DFT results

Crystal; Space group; Functional; Result
Sr2Pt2GaSn3; Cm; r2SCAN meta-GGA; mean interband ε2 from 800 to 2500 nm 26
Na3WF7; Cm; r2SCAN+U; "effective density of valence states at 300 K 2.8e+21 per cm³; distance to the next valence band of its spin 0.00 eV; distance to the valence top of the other spin 2.96 eV"